First-principles data

compound	space group	system	theory	surface formation energy [J m⁻²]
K3La(AsO4)2 (10-1) surface	No. 4	top layer O, then KO2	r²SCAN	0.38